Simulation summary

* Rb4CsH5 (R-3m): r²SCAN enthalpy of formation -0.3 eV/atom
* SiO2 (No. 82): vdW-DF-C09 (remark: doubtful: it includes the strain energy of another functional's geometry) enthalpy of formation -2.7 eV/atom; vs experiment: SiO2 (phase not stated): formation enthalpy -910.9 kJ/mol (298.15 K, solid)
* Ca3PtO4 (I4/mmm): GGA-PBEsol enthalpy of formation -2.3 eV/atom
* Ba2SiO4 (No. 139): SevenNet-l3i5 (machine-learned potential) enthalpy of formation -2.6 eV/atom; vs experiment: Ba2SiO4 (Pnma): formation enthalpy -2287.8 kJ/mol (298 K)
* Sc3GaC (No. 194): MACE-MPA-0 (machine-learned potential) enthalpy of formation -0.6 eV/atom
* Sc4Au6LiCu (I4mm): GGA-PBEsol enthalpy of formation -0.7 eV/atom
* ScPdGa (No. 187): r²SCAN enthalpy of formation -0.9 eV/atom
* Co2CuAl5 (Pm): HSE (remark: doubtful: it includes the strain energy of another functional's geometry) enthalpy of formation -0.1 eV/atom
* HfTaCd (No. 129): MACE-MPA-0 (machine-learned potential) (remark: doubtful: it relaxed to a cell whose proportions differ from the given one's by over 8%) enthalpy of formation 0.0 eV/atom
* PbNb2O6 (No. 12): GGA-PBEsol enthalpy of formation -2.5 eV/atom
* Co2CdGe2 (No. 164): r²SCAN enthalpy of formation 0.2 eV/atom
* SrMoAsO6 (No. 149): GGA-PBEsol enthalpy of formation -2.1 eV/atom
* Ca3S2Se (Immm): PET-OMAD-S (machine-learned potential) enthalpy of formation -2.2 eV/atom
* Heusler HfRh2Al: RPA@PBEsol (remark: doubtful: it includes the strain energy of another functional's geometry) enthalpy of formation -1.0 eV/atom
* In2Ga3As4P (No. 8): r²SCAN enthalpy of formation -0.4 eV/atom
* Pb2CGe (No. 42): HSE (remark: doubtful: it includes the strain energy of another functional's geometry) enthalpy of formation 0.7 eV/atom
* TaMo3Ni2 (No. 42): LDA (remark: doubtful: it includes the strain energy of another functional's geometry) enthalpy of formation 0.0 eV/atom
* RbBaBO3 (No. 12): SevenNet-0 (machine-learned potential) enthalpy of formation -2.5 eV/atom
* RbMg3ZnPAs2 (Pmm2): r²SCAN enthalpy of formation -0.7 eV/atom
* AlGa3S2Se4 (No. 8): HSE enthalpy of formation -0.8 eV/atom
* MoCuAl (No. 74): LDA (remark: doubtful: it includes the strain energy of another functional's geometry) enthalpy of formation -0.2 eV/atom
* CaY3 (No. 187): SCAN enthalpy of formation 0.1 eV/atom
* HInO2 (No. 160): rSCAN (remark: doubtful: it includes the strain energy of another functional's geometry) enthalpy of formation -1.5 eV/atom
* PbCuAgGeS3Se (No. 1): WC (remark: doubtful: it includes the strain energy of another functional's geometry) enthalpy of formation -0.3 eV/atom
* NbIr2Ga (No. 139): MS1 enthalpy of formation -0.6 eV/atom
* PdZn3 (No. 194): GGA-PBEsol enthalpy of formation -0.3 eV/atom
* TiNb2CN2 (I4mm): HSE (remark: doubtful: it includes the strain energy of another functional's geometry) enthalpy of formation -1.2 eV/atom
* NbMoCuAl3 (No. 160): LAK (remark: doubtful: it includes the strain energy of another functional's geometry) enthalpy of formation -0.4 eV/atom
* CsSbO2 (No. 15): r²SCAN enthalpy of formation -1.7 eV/atom
* Cu2CdSnS2Se2 (No. 42): r²SCAN enthalpy of formation -0.5 eV/atom
* Sn5Ge3 (No. 1): MS-PBEl (remark: doubtful: it includes the strain energy of another functional's geometry) enthalpy of formation 0.1 eV/atom
* Na2Li2HfO4 (C2/m): RPA@r2SCAN enthalpy of formation -2.6 eV/atom